DFT results

Q: What does r2SCAN with independent particles and HSE06's gap, at 532 nm give for delafossite silver aluminate (R3̄m) (gap: HSE06, wavelength: 532, thickness: 500)?
A: The sub-direct-gap refractive index n(532 nm) is 2.34 and the Δn at 532 nm (for hν < direct Eg) is 0.130.